MACE-MPA-0 (machine-learned potential) predicts that the (112̄0) surface of hafnium zirconium niobium nitride (HfZr₂NbN₄) [R3m] (thickness t = 6.4 Å) has a surface energy of 2.23 J/m².

DFT-r2SCAN predicts that the (110) surface of SrMg₃Cu intermetallic [P2₁/m] (thickness t = 8.1 Å) has a surface energy of 0.71 J/m².

DFT-r2SCAN predicts that the (100) surface of AuAsO₃ [C2/m] (thickness t = 4.8 Å) has a surface energy of 0.48 J/m².

MACE-MPA-0 (machine-learned potential) predicts that the (112̄0) surface of YAlCO [P6₃mc] (thickness t = 3.4 Å) has a surface energy of 1.29 J/m².

DFT-HSE06 gives the (010) surface of Sr₂Ga₂Al intermetallic [C2/m] (thickness t = 9.2 Å) (remark: doubtful: it includes the strain energy of another functional's geometry) a surface energy of 0.80 J/m².

PET-OMAD-S (machine-learned potential) gives the (100) surface of barium gold germanide (BaAu₃Ge) [I4mm] (thickness t = 7.1 Å) a surface energy of 0.68 J/m².

PBEsol+SOC gives the (112̄0) surface of lithium cerium copper phosphide (LiCeCu₂P₂) [P3̄m1] (thickness t = 4.0 Å) a surface energy of 1.18 J/m².

r2SCAN+D3(BJ) predicts that the (010) surface of In₂SnTeO₈ [Cmmm] (thickness t = 3.5 Å) has a surface energy of 1.00 J/m².

DFT-HSE06 predicts that the (100) surface of lanthanum diantimonide [P4/nmm] (thickness t = 4.5 Å) (remark: doubtful: it includes the strain energy of another functional's geometry) has a surface energy of 0.67 J/m².

DFT (LDA) predicts that the (100) surface of rubidium calcium chloride [P4/mbm] (thickness t = 11.0 Å) (remark: doubtful: it includes the strain energy of another functional's geometry) has a surface energy of 0.32 J/m².

DFT (LDA) gives the (001) surface of Ca₂PN₃ [Cmce] (thickness t = 11.2 Å) (remark: doubtful: it includes the strain energy of another functional's geometry) a surface energy of 1.37 J/m².

HISS gives the (110) surface of VMo₄Ir₅ intermetallic [P4/mmm] (thickness t = 7.7 Å) (remark: doubtful: it includes the strain energy of another functional's geometry) a surface energy of 3.72 J/m².

DFT-PBEsol predicts that the (101) surface of V₄SiSb₂ [I4/mcm] (thickness t = 8.4 Å) has a surface energy of 1.80 J/m².

DFT-HSE06 predicts that the (110) surface of TaSi₂C₃ [Cmc2₁] (thickness t = 14.7 Å) (remark: doubtful: it includes the strain energy of another functional's geometry) has a surface energy of 2.52 J/m².

PET-OMAD-S (machine-learned potential) gives the (110) surface of scandium monotelluride [P4/nmm] (thickness t = 8.4 Å) a surface energy of 0.47 J/m².

DFT-HSE06 predicts that the (100) surface of calcium silver copper silicide (CaAgCuSi₂) [I4̄m2] (thickness t = 8.2 Å) (remark: doubtful: it includes the strain energy of another functional's geometry) has a surface energy of 1.12 J/m².